Calculated properties

r2SCAN+rVV10 run on NH₄TiOF₃ (No. 28) finished: density = 2.61 g/cc
r2SCAN meta-GGA run on TiCoRuZn (No. 99) finished: logarithmic derivative of the magnetic moment with respect to volume = 2.45, K = 178 GPa
r2SCAN meta-GGA run on GaCrSe3 (Pnma) finished: Bader partial charge averaged over Ga sites = 1.07 e, Bader partial charge averaged over Cr sites = 1.28 e, Bader partial charge averaged over Se sites = -0.78 e
r2SCAN meta-GGA run on BaLa3Ir (C2/m) finished: volume per atom = 40.6 Å^3/atom
r2SCAN meta-GGA run on Sc₂Fe₃Pt (No. 194) finished: Sc 3d orbital occupancy per atom = 1.9, occupied Sc 3d band center relative to the Fermi level = -2.04 eV, Fe 3d orbital occupancy per atom = 6.7, occupied Fe 3d band center relative to the Fermi level = -2.66 eV, Pt 5d orbital occupancy per atom = 9.0, occupied Pt 5d band center relative to the Fermi level = -4.29 eV
r2SCAN+U+rVV10 run on TlCdFe₂Br₈ (No. 1) finished: splitting between the top valence band and the next same-spin band = 0.42 eV
HSE06 hybrid DFT run on Mn3SnO8 (R-3m) finished: largest unsigned sphere-projected magnetic moment among manganese sites = 2.70 Bohr magnetons
r2SCAN meta-GGA run on Sc₄SiC₂Bi (No. 187) finished: stiffness coefficient c11 = 201 GPa, stiffness coefficient c12 = 66.6 GPa, stiffness coefficient c13 = 48.8 GPa, stiffness coefficient c33 = 195 GPa, stiffness coefficient c44 = 55.9 GPa
r2SCAN meta-GGA run on Ag₃HS₂ (No. 166) finished: volume per atom = 20.6 Å^3/atom
r2SCAN meta-GGA run on Pd7CuAs2 (I4/mmm) finished: As 4p orbital occupancy per atom = 3.4, occupied As 4p band center relative to the Fermi level = -5.07 eV
r2SCAN+rVV10 run on Cs₅ScO₄ (No. 59) finished: energy above the ground-state hull = 57 meV/atom, cohesive energy per atom = 3.85 eV atom⁻¹, density = 4.82 g/cc
r2SCAN meta-GGA run on InTiSe2 (R-3m) finished: absolute value of the nuclear quadrupole coupling constant of titanium = 14.2 MHz, highest nuclear quadrupole resonance frequency of titanium = 3.05 MHz, electric field gradient V_zz at Se = 3.68 ×10²¹ V/m², Se quadrupolar asymmetry parameter η_Q = 0.00